Computed values

MgOsO4 (space group P2/c) by DFT-PBEsol → bulk modulus 142 GPa
Na2MoO2S2 (space group C2/c) by HSE12s → bulk modulus 21 GPa
CdNa2GeTe2Se2 (space group C2) by DFT-PBEsol → bulk modulus 28 GPa
In3AgSr2 (space group Cm) by MACE-MPA-0 (machine-learned potential) → bulk modulus 32 GPa
Al2Sc6CN (space group Fm-3m) by DFT-PBEsol → bulk modulus 112 GPa
ordered Ca2AsCl0.5I0.5 (space group R-3m) by DFT (LDA) → bulk modulus 39 GPa
Hf2SSe2Te (space group P3m1) by rVV10 → bulk modulus 34 GPa
Cs2TeBr3Cl3 (space group Cm) by DFT-HSE06 → bulk modulus 8 GPa